r2SCAN meta-GGA run on monoclinic C3Sc2W4 in C2/m, monoclinic, NM calculation finished: volumetric mass density = 11.94 g cm⁻³, cohesion energy = 7.37 eV atom⁻¹, total density of states (TDOS) at EF = 0.206 per eV per atom
r2SCAN meta-GGA run on hexagonal FeMn3Ta2 in P63/mmc, hexagonal finished: energy of the lowest non-ferromagnetic order relative to the ferromagnetic state = -56 meV per magnetic atom
r2SCAN meta-GGA run on monoclinic As2CuGaSe2 (010) in Cm, monoclinic finished: E_surf = 0.5 J m⁻²
HSE06 hybrid DFT run on trigonal Ag2F6Li in P3, trigonal finished: theoretical Eg (direct) = 2.04 eV
r2SCAN+U fit to orders run on orthorhombic LuNiO3 finished: width of the magnon spectrum from mapping the energies of magnetic orders onto a spin model = 822 meV, θCW (fit to energies of magnetic configurations) = 795 K, Curie temperature TC in the mean-field approximation (energy-mapping method) = 795 K, spin-wave stiffness constant from a fit to the energies of magnetic configurations = 929 meV Å²
r2SCAN+rVV10 run on trigonal GaRhSb3Y in P-3m1, trigonal finished: average volume per atom = 24 Å³/atom
r2SCAN meta-GGA run on hexagonal Cu5LaSi in P-62m, hexagonal finished: magnetic moment per atom = 0.0 μB per atom
r2SCAN meta-GGA run on Zn3Fe2SiS8 in P21 finished: magnetic moment per atom = 0.0 μB per atom